Calculated properties

TiPb<sub>2</sub>S<sub>6</sub> (P-3m1), substitutional In on the Pb site, 1/8 substitution by PBE+D3(BJ) (remark: doubtful) → net magnetic moment of the simulation cell (spin only) 0.415 Bohr magnetons, maximum local spin moment 0.019 Bohr magnetons
carbon (C) (Fmmm), substitutional O, 1/48 substitution by LDA → net magnetic moment of the simulation cell (spin only) 0.012 Bohr magnetons, maximum local spin moment 0.001 Bohr magnetons
calcite-type aluminium orthoborate, substitutional Zn on the Al site, 1/8 substitution by PBEsol (remark: doubtful: the moment doesn't fit the electron count, so bands are partly filled on this k-mesh) → net magnetic moment of the simulation cell (spin only) 0.875 Bohr magnetons, maximum local spin moment 0.077 Bohr magnetons
MoVSeTe3 (P3m1), neutral Mo-on-Te antisite (site 3 of 3), 24-atom cell by rev-vdW-DF2 (remark: doubtful) → net magnetic moment of the simulation cell (spin only) 2.65 Bohr magnetons
MgCdF<sub>4</sub> (P4/mmm), neutral Mg vacancy, 24 atoms/cell by revPBE → net magnetic moment of the simulation cell (spin only) 1.974 Bohr magnetons, maximum local spin moment 0.129 Bohr magnetons
Mo<sub>4</sub>S<sub>2</sub>AsTe<sub>5</sub> (Cm), intermediate pair by r2SCAN (remark: doubtful: the moment doesn't fit the electron count, so bands are partly filled on this k-mesh) → net magnetic moment of the simulation cell (spin only) 1.004 Bohr magnetons, maximum local spin moment 0.165 Bohr magnetons
demicheleite-(I) (bismuth sulfide iodide), substitutional Se on the I site, 1/8 substitution by LDA → net magnetic moment of the simulation cell (spin only) 1 Bohr magnetons, maximum local spin moment 0.730 Bohr magnetons
SnGeO<sub>4</sub> (Cmmm), neutral Sn vacancy, 24 atoms/cell by PBEsol (remark: doubtful: the moment doesn't fit the electron count, so bands are partly filled on this k-mesh) → net magnetic moment of the simulation cell (spin only) 2.22 Bohr magnetons, maximum local spin moment 0.632 Bohr magnetons
ScSbSTe2, Ge substituting for Sb in a sheet, 14.3% Ge by PBE (remark: doubtful: the moment doesn't fit the electron count, so bands are partly filled on this k-mesh) → net magnetic moment of the simulation cell (spin only) 0.598 Bohr magnetons, maximum local spin moment 0.024 Bohr magnetons
CaFeP<sub>2</sub>O<sub>7</sub> (P-1), neutral O vacancy (site 7 of 7), 44 atoms/cell by r2SCAN → net magnetic moment of the simulation cell (spin only) 16 Bohr magnetons, maximum local spin moment 3.531 Bohr magnetons
YPaO<sub>4</sub> (I4<sub>1</sub>/amd), neutral Pa vacancy, 24 atoms/cell by PBEsol → net magnetic moment of the simulation cell (spin only) 4.999 Bohr magnetons, maximum local spin moment 0.532 Bohr magnetons
HfSnSi<sub>2</sub>O<sub>8</sub> (I-4m2), substitutional Bi on the Sn site, 1/4 substitution by LDA (remark: doubtful) → net magnetic moment of the simulation cell (spin only) 0.006 Bohr magnetons, maximum local spin moment 0.001 Bohr magnetons
TiGeO<sub>4</sub> (P-42<sub>1</sub>m), neutral Ge vacancy, 24 atoms/cell by LAK → net magnetic moment of the simulation cell (spin only) 3.999 Bohr magnetons, maximum local spin moment 0.876 Bohr magnetons
LaYNb2O8 (C2), neutral La-on-Nb antisite (site 2 of 2), 24-atom cell by PBE → net magnetic moment of the simulation cell (spin only) 2 Bohr magnetons, maximum local spin moment 0.446 Bohr magnetons
Sr<sub>2</sub>HfTiO<sub>6</sub> (I4/m), substitutional In on the Ti site, 1/4 substitution by WC (remark: doubtful: the moment doesn't fit the electron count, so bands are partly filled on this k-mesh) → net magnetic moment of the simulation cell (spin only) 0.726 Bohr magnetons, maximum local spin moment 0.073 Bohr magnetons
Cd2Zn3S4Se (R3m), As substituting for S (site 1 of 4), 6.25% As by PBE (remark: doubtful: the moment doesn't fit the electron count, so bands are partly filled on this k-mesh) → net magnetic moment of the simulation cell (spin only) 0.778 Bohr magnetons, maximum local spin moment 0.416 Bohr magnetons